Simulation summary

Calculations on an ultrathin sheet of rhombohedral BiSbSeTe2 (R3m) (N = 2 layers) with PBE+D3(BJ) yield a mean nearest-neighbor separation of 3.008 Å, a distance between the outermost atomic planes of 17.05 Å and a mean layer spacing of 9.893 Å.
With PBEsol, we obtain for the cubic PdF2 (001) surface (Pa-3) (5.3 Å thin film) (remark: doubtful: the cells may differ in a second way, such as a distortion that only some of them made, so their differences needn't come from the stated change) a mean nearest-neighbor separation of 1.994 Å, a film thickness (nucleus to nucleus) of 4.217 Å and a shortest interatomic distance of 1.991 Å.
Calculations on an ultrathin sheet of Janus SnSSe (P3m1) (N = 4 layers) with PBE+D3(BJ) yield a mean nearest-neighbor separation of 2.642 Å, a distance between the outermost atomic planes of 20.87 Å and a mean layer spacing of 5.931 Å.
With LDA, we obtain for the MoSi2-type Au2Al (110) surface (7.0 Å thin film) a mean nearest-neighbor separation of 2.709 Å, a film thickness (nucleus to nucleus) of 4.712 Å and a shortest interatomic distance of 2.706 Å.
With PBE, we obtain for the B2 CoFe (110) surface (4.0 Å thin film) a mean nearest-neighbor separation of 2.367 Å, a film thickness (nucleus to nucleus) of 2.006 Å and a shortest interatomic distance of 2.367 Å.
Calculations on the rhombohedral FeCoSi4 (11-20) surface (R-3m) (7.6 Å thin film) with PBE (remark: doubtful) yield a mean nearest-neighbor separation of 2.312 Å, a film thickness (nucleus to nucleus) of 5.947 Å and a shortest interatomic distance of 2.285 Å.
Calculations on the monoclinic InGaPAs (010) surface (Cm) (8.2 Å thin film) with PBE yield a mean nearest-neighbor separation of 2.447 Å, a film thickness (nucleus to nucleus) of 7.129 Å and a shortest interatomic distance of 2.339 Å.
Calculations on an ultrathin sheet of rhombohedral ordered AlSe0.5S0.5 (R3m) (thickness 1 layer) with PBE+D3(BJ) yield a mean nearest-neighbor separation of 2.386 Å, a distance between the outermost atomic planes of 4.826 Å and a lattice constant a of 3.640 Å.
With PBE, we obtain for the trigonal ordered InAs0.5Sb0.5 (11-20) surface (P3m1) (9.0 Å thin film) a mean nearest-neighbor separation of 2.700 Å, a film thickness (nucleus to nucleus) of 7.670 Å and a shortest interatomic distance of 2.631 Å.
Calculations on a sheet of Hf4SeS3Te4 (P3m1) (1 layer) with PBE+D3(BJ) yield a mean nearest-neighbor separation of 2.661 Å, a distance between the outermost atomic planes of 3.426 Å and a lattice constant a of 7.538 Å.
With LDA, we obtain for the B2 NiAl (110) surface (Pm-3m) (12.0 Å thin film) a mean nearest-neighbor separation of 2.424 Å, a film thickness (nucleus to nucleus) of 10.21 Å and a shortest interatomic distance of 2.365 Å.
Calculations on the hexagonal CsCdBr3 (10-10) surface (P6_3/mmc) (19.8 Å thin film) with r2SCAN yield a mean nearest-neighbor separation of 2.988 Å, a film thickness (nucleus to nucleus) of 17.93 Å and a shortest interatomic distance of 2.763 Å.
Calculations on the orthorhombic AlBN2 (010) surface (Pmc2_1) (15.0 Å thin film) with PBEsol yield a mean nearest-neighbor separation of 1.657 Å, a film thickness (nucleus to nucleus) of 13.19 Å and a shortest interatomic distance of 1.556 Å.
Calculations on the matlockite-type YOCl (100) surface (5.9 Å thin film) with PBE yield a mean nearest-neighbor separation of 2.349 Å, a film thickness (nucleus to nucleus) of 5.760 Å and a shortest interatomic distance of 2.176 Å.
With PBEsol, we obtain for the C49 HfGe2 (001) surface (7.5 Å thin film) a mean nearest-neighbor separation of 2.626 Å, a film thickness (nucleus to nucleus) of 5.836 Å and a shortest interatomic distance of 2.540 Å.
Calculations on the trigonal In3NP2 (11-20) surface (P3m1) (3.9 Å thin film) with r2SCAN yield a mean nearest-neighbor separation of 2.277 Å, a film thickness (nucleus to nucleus) of 2.874 Å and a shortest interatomic distance of 2.062 Å.
Calculations on the monoclinic Ni3In2Sb2 (001) surface (C2/m) (5.0 Å thin film) with r2SCAN yield a mean nearest-neighbor separation of 2.549 Å, a film thickness (nucleus to nucleus) of 3.178 Å and a shortest interatomic distance of 2.533 Å.
With PBE, we obtain for the trigonal Y3C2I (11-20) surface (P-3m1) (3.7 Å thin film) a mean nearest-neighbor separation of 2.408 Å, a film thickness (nucleus to nucleus) of 2.879 Å and a shortest interatomic distance of 2.204 Å.
With PBEsol, we obtain for the tetragonal Hf4CP4 (100) surface (I4/mmm) (4.5 Å thin film) a mean nearest-neighbor separation of 2.352 Å, a film thickness (nucleus to nucleus) of 2.822 Å and a shortest interatomic distance of 1.996 Å.
Calculations on the orthorhombic Fe2PtNi (110) surface (Pmmm) (4.2 Å thin film) with PBEsol yield a mean nearest-neighbor separation of 2.434 Å, a film thickness (nucleus to nucleus) of 2.156 Å and a shortest interatomic distance of 2.393 Å.
Calculations on the (11-20) surface of L11 PtCu (R-3m) (8.2 Å film) with PBE yield a mean nearest-neighbor separation of 2.613 Å, a film thickness (nucleus to nucleus) of 6.697 Å and a shortest interatomic distance of 2.588 Å.
Calculations on the L12 AlCu3 (111) surface (Pm-3m) (6.4 Å thin film) with PBE yield a mean nearest-neighbor separation of 2.593 Å, a film thickness (nucleus to nucleus) of 4.399 Å and a shortest interatomic distance of 2.588 Å.
With r2SCAN, we obtain for the NaCl-type SrSe (110) surface (13.2 Å thin film) a mean nearest-neighbor separation of 3.055 Å, a film thickness (nucleus to nucleus) of 11.09 Å and a shortest interatomic distance of 3.006 Å.
Calculations on the (11-20) surface of MgZn3O4 (P3m1) (4.9 Å film) with PBE yield a mean nearest-neighbor separation of 1.922 Å, a film thickness (nucleus to nucleus) of 3.325 Å and a shortest interatomic distance of 1.876 Å.
Calculations on the Ni (111) surface (10.0 Å thin film) with PBEsol yield a mean nearest-neighbor separation of 2.431 Å, a film thickness (nucleus to nucleus) of 7.939 Å and a shortest interatomic distance of 2.428 Å.
With PBE+D3(BJ), we obtain for a sheet of Sb2Se3 (Pnma) (1 layer) a mean nearest-neighbor separation of 2.710 Å, a distance between the outermost atomic planes of 6.187 Å, a lattice constant a of 3.991 Å and a unit cell dimension b of 9.811 Å.
With PBE+D3(BJ), we obtain for an ultrathin sheet of rhombohedral Tl2O (R-3m) (thickness 1 layer) a mean nearest-neighbor separation of 2.560 Å, a distance between the outermost atomic planes of 3.066 Å and a lattice constant a of 3.551 Å.
Calculations on the (100) surface of Ti4MoN5 (C2/m) (12.9 Å film) with PBEsol yield a mean nearest-neighbor separation of 2.014 Å, a film thickness (nucleus to nucleus) of 11.73 Å and a shortest interatomic distance of 1.884 Å.
With PBEsol, we obtain for the orthorhombic WGeSi (100) surface (Cmcm) (9.2 Å thin film) a mean nearest-neighbor separation of 2.540 Å, a film thickness (nucleus to nucleus) of 7.363 Å and a shortest interatomic distance of 2.513 Å.
Calculations on the (010) surface of Al4P3As (Cm) (5.9 Å film) with r2SCAN yield a mean nearest-neighbor separation of 2.346 Å, a film thickness (nucleus to nucleus) of 4.437 Å and a shortest interatomic distance of 2.308 Å.
Calculations on a sheet of SnCuO2 (P4mm) (1 layer) with PBE+D3(BJ) yield a mean nearest-neighbor separation of 2.022 Å, a distance between the outermost atomic planes of 1.558 Å and a lattice constant a of 3.821 Å.
Calculations on the orthorhombic Co2Cu3 (001) surface (Immm) (6.3 Å thin film) with PBEsol yield a mean nearest-neighbor separation of 2.426 Å, a film thickness (nucleus to nucleus) of 4.917 Å and a shortest interatomic distance of 2.417 Å.